Simulation summary

According to PBEsol + Landauer transport, the Cl-containing Σ = 17 (530)[001] symmetrical tilt boundary in BCC W (substituting for W, 1.14 solute atoms per nm²) (remark: the same calculation in r2SCAN missed its lab check on pure metals' clean boundaries; may not be converged) has a specific resistance added to the clean boundary's of -0.030 fΩ m², a specific resistance of 1.36 fΩ m², a mean electron reflection probability of 55.7 % and a Landauer conductance per area of 0.4086 ×10¹⁵ S/m².
At the r2SCAN + Landauer transport level, Ru at the Σ9 (114)[1-10] symmetric tilt boundary in face-centred cubic Ir (substituting for Ir, 3.19 solute atoms per nm²) (remark: this method missed its lab check on pure metals' clean boundaries; a lower structure may exist; the solute hardly binds there; the solute's site lies off the boundary plane; may not be converged) shows a specific resistance added to the clean boundary's of 0.012 fΩ m², a specific resistance of 0.562 fΩ m², a mean electron reflection probability of 53.5 % and a Landauer conductance per area of 0.9531 ×10¹⁵ S/m².